Calculated properties

compound & space group & system & theory & e²qQ/h of ²⁷Al [MHz] & ∫(ρ↑ − ρ↓) dV over the atom's Voronoi cell [electrons] \\
\hline
w-AlN & - & (B_Al–O_N) defect complex, charge 0, spin 1/2, about Cs symmetry, nucleus: Al with 4 N at 1.87 to 1.90 Å, 4.82 Å from the atom with the most spin, mean of 2 alike & PBEsol on HSE06 geometries & 2.16 & 0.005 \\
α-Al2O3 & R-3c & Ag on Al's site, charge 0, spin 1, about C3 symmetry, nucleus: Al with 6 O at 1.85 to 1.97 Å, 2.84 Å from the atom with the most spin, mean of 3 alike & r²SCAN on HSE06 geometries & -1.82 & -0.004 \\